DFT results

Calculations on the reaction of SiH₃-SiH₃ with H2O in water breaking the Si-Si bond (Si cluster model) (microsolvated with 1 extra H2O, in neat H2O, adduct-free direct route) with LC-ωPBE-D3(BJ)/SMD//B3LYP-D4 (remark: this method missed its lab check) yield a Gibbs energy barrier at 25 °C (largest rise from the reactants or any minimum reached first) of 169.0 kJ/mol and a log10 of the Eyring rate per bond in s⁻¹ (25 °C, in pure water) of -16.8. With LC-ωPBE-D3(BJ)/SMD//B3LYP-D4, we obtain for aqueous-phase B–O bond scission by OH⁻ in the borosilicate glass model cluster [BF₃-OSiH₃]⁻ (adduct-free direct pathway, 1 M etchant, 3 added explicit waters) (remark: this method missed its lab check; continuum solvation is poor at so high a charge) a Gibbs energy barrier at 25 °C (largest rise from the reactants or any minimum reached first) of 210.3 kJ/mol and a log10 of the Eyring rate per bond in s⁻¹ (25 °C, 1 mol/L of etchant) of -24.1.